{"compound": "C on Si's site near the interface of SiO2 on the polar faces of 4H-SiC (model 3)", "system": "1.7 Å into the amorphous SiO2 from interface 1, the Si face, (0001), of 4H-SiC against SiO2, at a site bonded to 4 O", "method": "hybrid DFT (HSE06)", "remark": "one site in one model; a metastable level; this method missed its lab check; includes rebonding", "vertical -2 → -1 trap level referenced to the VBM of 4H-SiC [eV]": 0.34, "reorganization energy in the final charge state, q = -2 → -1 [eV]": 1.97, "mass-weighted distortion ΔQ (-1/-2) [amu^½ Å]": 7.8}